First-principles data

Formula & Symmetry & Case & Functional & Remark & Isotropic ⁵⁵Mn hyperfine coupling a [MHz] & Axial ⁵⁵Mn hyperfine coupling b (A∥ = a + 2b) [MHz] \\
\hline
diamond cubic silicon & Fd$\bar{3}$m & B on a lattice site neighboring interstitial Mn (B$_{\mathrm{Si}}$–Mn$_{\mathrm{i}}$), charge 0, spin 2, about Cs symmetry, nucleus: Mn with 1 B at 2.25 Å and 9 Si at 2.41 to 2.81 Å, part of the defect and with the most spin & DD-PBE0 on HSE06 geometries & transition-metal guests' couplings missed their lab check; the orbital term is left out, and may be large & -88.9 & -12.6 \\